First-principles data

| crystal | space group | method | remark | mean electron mass [electron masses] |
|---|---|---|---|---|
| CdZn$_{4}$Se$_{3}$Te$_{2}$ | Imm2 | MVS | - | 0.18 |
| SrLuAgSe$_{3}$ | Cmcm | PBEsol | - | 0.63 |
| RbLuO$_{2}$ | P6$_{3}$/mmc | r2SCAN+D3(BJ)-ATM | - | 0.58 |
| ordered SrSe$_{0.5}$S$_{2.5}$ | P1 | PBEsol | doubtful | 0.31 |
| La$_{4}$SeS$_{3}$At$_{4}$ | Cm | r2SCAN+D3(BJ) | - | 1.40 |
| Sc$_{2}$Se$_{3}$ | P2$_{1}$/m | PBEsol | doubtful | 0.68 |
| ordered RbCl$_{0.25}$Br$_{0.75}$ | Pm$\bar{3}$m | HSE06 | - | 0.39 |
| CsRbLi$_{2}$Zn$_{2}$S$_{4}$ | C2 | PBEsol | - | 0.28 |
| Ag3Sc2InSe6 | C2/m | PBEsol | - | 0.55 |
| Ba$_{2}$SrLa$_{3}$N$_{3}$O$_{3}$ | Cm | vdW-DF2 | doubtful | 0.64 |
| Sr$_{2}$CdPbTe$_{4}$ | P2/m | PBEsol | - | 0.26 |
| La$_{3}$YS$_{8}$ | P1 | vdW-DF-C09 | - | 0.44 |
| LuIn$_{4}$GaN$_{6}$ | C2/m | r²SCAN | - | 0.10 |
| CuAl$_{5}$O$_{8}$ | F$\bar{4}$3m | HSE06 | - | 0.38 |
| Pb$_{2}$ZnS$_{3}$ | Cmcm | PBEsol | - | 0.57 |
| Ag2AlGaSSe3 | P1 | r2SCAN-L | - | 0.16 |